First-principles data

Crystal  Space group  Case  Functional  Remark  ⁹¹Zr quadrupole coupling constant CQ [MHz]
monoclinic ZrO₂  P2₁/c, no. 14  Tc dopant on a Zr site, charge -3, spin 1, about C1 symmetry, nucleus: Zr with 7 O at 2.13 to 2.30 Å and 1 Tc at 2.71 Å, 2.71 Å from the atom with the most spin  DD-PBE0 on HSE06 geometries  not checked against measurements; this charge is never the stable one; the ground state is unsure  27.7